We ran DFT-PBEsol on UNi₅ (No. 216) (under biaxial strain of +4.5% in the (111) plane) and found that its volume is 13.0 Å³ per atom. When Ta₂CuCo₃Ni₂ (No. 65) is calculated with DFT-PBEsol, the elastic Debye temperature is 450.1 K. We ran DFT-PBEsol on ZnSiSbAs (I212121) and found that its lattice constant a is 5.790 Å, its lattice constant b is 5.841 Å, its lattice constant c is 11.44 Å, its density is 4.979 g/cm³ and its mean distance to the nearest neighbour is 2.463 Å. When Hf2Ag2ZnF14 (C2/m) (at 5 GPa) is calculated with DFT-HSE06, the calculated smallest direct gap is 1.468 eV.